First-principles data

Compound; System; Functional; Remark; Result
indium gallium oxide (amorphous, 2 In per 1 Ga); "Ga atom (with a share of the trapped electrons; neighbours O at 1.88, 1.91 and 1.92 Å; nearest metal In at 2.65 Å; 3.42 Å from the defect) at interstitial H (charge -1; as a hydroxyl; nearest metals In at 2.4 Å, Ga at 2.4 Å, In at 2.6 Å, In at 2.6 Å and In at 3.1 Å)"; HSE06 ΔSCF on r²SCAN geometries; "not checked against measurements; a learned potential made the glass; metals trap two of the electrons, and in HSE06 such forms are almost never as stable as charge +1; includes a lasting rearrangement of the glass; without the cell's charged background, about 0.2 eV higher per unit of positive charge"; Ga 2p XPS binding energy shift vs. the mean over Ga atoms in the defect-free film -0.60 eV
amorphous InGaZnO_x (In/Ga/Zn molar ratio 1/1/2); "Ga atom (neighbours O at 1.87, 1.89, 1.91 and 2.17 Å; H at 1.69 Å; nearest metal Zn at 2.93 Å; 1.69 Å from the defect) at an O vacancy with one H 2.4 Å away (charge -1; as H on metal; the missing O was bonded to 1 In, 1 Ga and 2 Zn; the metals nearest to the vacant site are Zn at 1.5 Å, Zn at 1.6 Å, In at 2.0 Å, Ga at 3.0 Å and Ga at 3.6 Å)"; LAK ΔSCF on r²SCAN geometries; "not checked against measurements; a learned potential made the glass; it may ionize in a larger cell; metals trap two of the electrons, and in HSE06 such forms are almost never as stable as charge +1; includes a lasting rearrangement of the glass; without the cell's charged background, about 0.2 eV higher per unit of positive charge"; Ga 2p XPS binding energy shift vs. the mean over Ga atoms in the defect-free film -0.25 eV
gallium nitride GaN; Tc at the Ga position, charge 0, atom: Ga with 4 N at 1.95 to 1.98 Å, 5.0 Å from the defect; PBEsol ΔSCF on r²SCAN geometries; such values missed their lab check, which had only other elements; Ga 2p XPS chemical shift relative to the defect-free host 0.08 eV
amorphous Ga2O3; "Ga atom (with a share of the trapped electrons; neighbours O at 1.87, 1.87 and 1.92 Å; nearest metal Ga at 2.33 Å; 2.49 Å from the defect) at interstitial H (charge -1; as a hydroxyl; nearest metals Ga at 2.5 Å, Ga at 2.5 Å, Ga at 2.8 Å, Ga at 2.9 Å and Ga at 3.1 Å)"; r²SCAN ΔSCF; "not checked against measurements; a learned potential made the glass; metals trap two of the electrons; without the cell's charged background, about 0.2 eV higher per unit of positive charge"; Ga 2p XPS binding energy shift vs. the mean over Ga atoms in the defect-free film -0.62 eV
amorphous SiO2 film on amorphous InGaZnO4; "Ga atom (bonded to 4 O at 1.82 to 1.90 Å; 3.8 Å from the defect's centre; 2.8 Å into the amorphous InGaZnO4 from the interface) at interstitial O (charge 0; 6.2 Å into the amorphous InGaZnO4 from the interface) in a stack"; HSE06 ΔSCF; "atoms' shifts narrowly missed their lab check; one small model of the interface; includes a wider rearrangement of the stack; atoms move off their sites"; ΔBE (Ga 2p, same atom, with defect minus without) -0.01 eV
amorphous Al2O3 film on amorphous InGa3Zn2O8; "Ga atom (bonded to 5 O at 1.85 to 2.29 Å; bonded to the added O; 1.4 Å into the amorphous InGa3Zn2O8 from the interface) at interstitial O (charge -2; 0.8 Å into the amorphous InGa3Zn2O8 from the interface) in a stack"; HSE06 ΔSCF; "atoms' shifts narrowly missed their lab check; one small model of the interface; includes a wider rearrangement of the stack; atoms move off their sites"; ΔBE (Ga 2p, same atom, with defect minus without) -0.83 eV
amorphous In-Ga oxide (In:Ga = 1:1); "Ga atom (neighbours O at 1.84, 1.85, 1.90 and 2.11 Å; H at 1.76 Å; nearest metal Ga at 2.88 Å; 1.76 Å from the defect) at interstitial H (charge -1; as H on metal; nearest metals Ga at 1.8 Å, In at 1.9 Å, In at 3.0 Å, In at 3.6 Å and In at 3.7 Å)"; r²SCAN ΔSCF; "not checked against measurements; a learned potential made the glass; usually not the lowest form at this charge; includes a lasting rearrangement of the glass; without the cell's charged background, about 0.2 eV higher per unit of positive charge"; Ga 2p XPS binding energy shift vs. the mean over Ga atoms in the defect-free film 0.12 eV
indium gallium oxide (amorphous, 1 In per 5 Ga); "Ga atom (neighbours O at 1.85, 1.86, 1.90 and 2.21 Å; H at 1.67 Å; nearest metal Ga at 2.94 Å; 1.67 Å from the defect) at an O vacancy holding two H (charge 0; as two H on metals; the missing O was bonded to 3 Ga; nearest metals Ga at 1.9 Å, Ga at 1.9 Å, Ga at 2.1 Å, Ga at 3.1 Å and Ga at 3.6 Å)"; HSE06 ΔSCF on r²SCAN geometries; "not checked against measurements; a learned potential made the glass"; Ga 2p XPS binding energy shift vs. the mean over Ga atoms in the defect-free film -0.19 eV
gallium zinc oxide (amorphous, 1 Ga per 1 Zn); "Ga atom (with a share of the trapped electrons; neighbours O at 1.87, 1.90 and 1.93 Å; nearest metal Zn at 2.43 Å; 4.28 Å from the defect) at an O vacancy holding one H (charge -1; as H on metal; the missing O was bonded to 1 Ga and 3 Zn; nearest metals Zn at 1.7 Å, Zn at 1.9 Å, Ga at 2.2 Å, Zn at 2.6 Å and Ga at 3.2 Å)"; LAK ΔSCF on r²SCAN geometries; "not checked against measurements; a learned potential made the glass; metals trap two of the electrons; without the cell's charged background, about 0.2 eV higher per unit of positive charge"; Ga 2p XPS binding energy shift vs. the mean over Ga atoms in the defect-free film -0.99 eV
amorphous InGaZnO_x (In/Ga/Zn molar ratio 1/3/2); "Ga atom (with a share of the trapped electrons; neighbours O at 1.87, 1.90 and 1.94 Å; nearest metal Ga at 2.66 Å; 1.6 Å from the defect) at an O vacancy (charge 0; the missing O was bonded to 2 Ga and 1 Zn; nearest metals Ga at 1.5 Å, Ga at 1.6 Å, Zn at 1.9 Å, Ga at 3.5 Å and Zn at 3.5 Å)"; LAK ΔSCF on r²SCAN geometries; "not checked against measurements; a learned potential made the glass"; Ga 2p XPS binding energy shift vs. the mean over Ga atoms in the defect-free film 0.23 eV
gallium zinc oxide (amorphous, 1 Ga per 2 Zn); "metal with a share of the trapped electrons at an O vacancy holding one H (charge -1; with two electrons trapped on metals)"; HSE06 ΔSCF on r²SCAN geometries; "not checked against measurements; a learned potential made the glass; without the cell's charged background, about 0.2 eV higher per unit of positive charge; some sites may ionize in a larger cell; some sites include a lasting rearrangement of the glass; most sites are probably less stable than at charge +1"; "average Ga 2p chemical shift at 18 gallium sites from the mean gallium binding energy in the defect-free film -0.60 eV; ΔEB(Ga 2p) relative to the Ga average in the defect-free film (minimum of 18 Ga sites) -1.21 eV; ΔBE(Ga 2p) relative to the Ga mean in the defect-free film (max of 18 Ga sites) 0.09 eV; average Zn 2p chemical shift at 25 zinc sites from the mean zinc binding energy in the defect-free film -0.16 eV; ΔEB(Zn 2p) relative to the Zn average in the defect-free film (minimum of 25 Zn sites) -0.71 eV; ΔBE(Zn 2p) relative to the Zn mean in the defect-free film (max of 25 Zn sites) 0.46 eV"
Al2O3 on Al0.25Ga0.75N(0001); "Ga atom (bonded to 3 N at 1.87 to 1.88 Å; 2.4 Å from the defect's centre; 3.3 Å into the Al0.25Ga0.75N from the interface at the Ga face (0001) of Al0.25Ga0.75N) at an N vacancy (charge +3; 4.0 Å into the Al0.25Ga0.75N from the interface at the Ga face (0001) of Al0.25Ga0.75N) in a stack"; HSE06 ΔSCF; "atoms' shifts narrowly missed their lab check; one small model of the interface; the glass has partly ordered"; ΔBE (Ga 2p, same atom, with defect minus without) 2.04 eV
amorphous InGaZnO_x (In/Ga/Zn molar ratio 10/1/1); "Ga atom (neighbours O at 1.80, 1.87, 1.87 and 1.88 Å; nearest metal In at 3.09 Å; 2.67 Å from the defect) at interstitial H (charge +1; as a hydroxyl; nearest metals In at 2.6 Å, Ga at 2.7 Å, In at 2.7 Å, In at 3.3 Å and In at 3.4 Å)"; LAK ΔSCF on r²SCAN geometries; "not checked against measurements; a learned potential made the glass; includes a lasting rearrangement of the glass; without the cell's charged background, about 0.2 eV higher per unit of positive charge"; Ga 2p XPS binding energy shift vs. the mean over Ga atoms in the defect-free film 0.37 eV
gallium zinc oxide (amorphous, 2 Ga per 1 Zn); "Ga atom (neighbours O at 1.90, 1.98, 2.00 and 2.04 Å; H at 1.57 Å; nearest metal Ga at 2.89 Å; 1.57 Å from the defect) at interstitial H (charge -1; as H on metal; nearest metals Ga at 1.6 Å, Ga at 2.5 Å, Ga at 2.9 Å, Ga at 3.0 Å and Ga at 3.2 Å)"; HSE06 ΔSCF on r²SCAN geometries; "not checked against measurements; a learned potential made the glass; usually not the lowest form at this charge; without the cell's charged background, about 0.2 eV higher per unit of positive charge"; Ga 2p XPS binding energy shift vs. the mean over Ga atoms in the defect-free film -0.28 eV
SiO2 on GaN(1-100); "Ga atom (bonded to 3 N at 1.87 to 1.89 Å; 0.0 Å from the defect's centre; 1.0 Å into the GaN from the interface) at a Ga dangling bond (backed by three N) (charge +1; 1.0 Å into the GaN from the interface) in a stack"; PBEsol ΔSCF on HSE06 geometries; "atoms' shifts narrowly missed their lab check; one small model of the interface"; "ΔBE (Ga 2p, same atom, with defect minus without) 1.79 eV; Ga 2p core-level shift in the initial-state approximation, with respect to the same atom in the absence of the defect 1.89 eV; final-state relaxation contribution to the Ga 2p BE shift vs. the same atom with no defect -0.10 eV"
amorphous InGaZnO_x (In/Ga/Zn molar ratio 1/4/1); "Ga atom (with a share of the trapped electrons; neighbours O at 1.88, 1.89 and 2.01 Å; nearest metal Ga at 2.43 Å; 1.48 Å from the defect) at an O vacancy (charge 0; the missing O was bonded to 3 Ga; nearest metals Ga at 1.5 Å, Ga at 1.6 Å, Ga at 2.6 Å, Ga at 3.5 Å and Zn at 3.5 Å)"; r²SCAN ΔSCF; "not checked against measurements; a learned potential made the glass"; Ga 2p XPS binding energy shift vs. the mean over Ga atoms in the defect-free film -0.42 eV